DFT results

Q: What does PBEsol give for the gallium aluminum antimonide Ga6AlSb7 (space group Imm2) (at a pressure of 1.5 GPa)?
A: The hole mass (harmonic mean over directions) is 0.059 m_e.

Task: estimate the r2SCAN+D3(BJ)-ATM result for alpha-BaSnP2O8 (+0.8% uniaxial deformation along [001]).
Answer: energy relative to the unstrained cell 0.313 meV/atom and uniaxial stress, positive in tension 0.898 GPa

Task: estimate the PBEsol result for intermetallic W2Re (space group Fmmm) ((001)-plane biaxial strain: -1%).
Answer: volume 15.2 Å³/atom

Q: What does revPBE give for the molybdenum antimonide MoSb (space group Pm-3m)?
A: The elastic constant C44 is 76.21 GPa, the Poisson's ratio (Hill average) is 0.284, the longitudinal speed of sound in a polycrystal is 5.182 km/s, the transverse speed of sound in a polycrystal is 2.845 km/s and the elastic Debye temperature is 354.1 K.

Q: What does MACE-MPA-0+D3(BJ) (machine-learned potential) give for ordered MoS0.5Se1.5 (space group P-6m2)?
A: The volume is 19.6 Å³/atom.

Q: What does r2SCAN give for alpha-pentatantalum trisilicide?
A: The lattice constant a is 6.530 Å, the lattice constant c is 11.87 Å, the density is 12.98 g/cm³, the mean distance to the nearest neighbour is 2.558 Å, the shortest distance from Ta to its first shell of neighbours is 2.563 Å and the longest distance from Ta to its first shell of neighbours is 3.209 Å.
Measurements on Ta5Si3 (I4/mcm) find a = 9.88, c = 5.06 Å (β, W5Si3 type) and a density of 13.06 g/cm³ (given as specific gravity).

Task: estimate the GLLB-SC result for ordered InSe0.5S0.5 (space group P3m1) (at a pressure of 6 GPa).
Answer: theoretical band gap 1.51 eV

Q: What does PBE give for klockmannite copper(II) selenide?
A: The lattice constant a is 4.032 Å, the lattice constant c is 17.55 Å, the density is 5.745 g/cm³, the mean distance to the nearest neighbour is 2.392 Å, the shortest distance from Se to its first shell of neighbours is 2.328 Å and the longest distance from Se to its first shell of neighbours is 2.497 Å.
In experiments on CuSe (P63/mmc), a = 3.939, c = 17.25 Å (klockmannite (covellite type)) and the density is 5.99 g/cm³ (298 K).

Q: What does PBE give for stannous fluoride (SnF2) (space group P42/mnm)?
A: The formation energy is -2.17 eV/atom.
In experiments on SnF2 (C2/c), the formation enthalpy is -2.24 eV/atom (298.15 K).

Q: What does PBE give for A15 Nb3Pt ((111)-plane biaxial strain: +1.5%)?
A: The density of states within about 0.2 eV of the Fermi level is 1.250 states/eV per atom.

Q: What does PET-OMat-S (machine-learned potential) give for ordered Cd0.5Hg0.5Te (space group P3m1)?
A: The volume is 36.7 Å³/atom.

Q: What does PBE+D3(BJ) give for hafnium oxide (HfO2) (space group P-3m1) (applied [11-20]–[0001] shear of +1.8%) (remark: without LO-TO splitting)?
A: The highest zone-center phonon frequency is 556 cm-1.
In experiments on unstrained HfO2 (monoclinic, P21/c), the highest zone-centre phonon is 774 cm⁻¹ (highest Raman-active mode, Raman spectroscopy).